Q: What does DFT (LDA) give for a 2D slab of Br2 Cd1 I2 Pb1 (C2/m) (2 layers)?
A: The calculated VBM–CBM gap is 2.41 eV.

Q: What does DFT-PBEsol give for the (100) surface of CsLiI2 (Immm) (11.7 Å film)?
A: The surface formation energy is 0.17 J/m^2.

Q: What does BEEF-vdW give for a neutral indium-on-phosphorus antisite defect (In_P) (site 2 of 3) in ordered InP0.5Sb0.5 (P3m1) (36-atom cell, from the pure elements) (remark: doubtful: it includes the strain energy of another functional's geometry)?
A: The E_form is 1.98 eV.

Task: estimate the HLE17 result for the Mn1 Ni2 Zn1 (100) surface (I4/mmm) (7.5 Å film).
Answer: work function 4.64 eV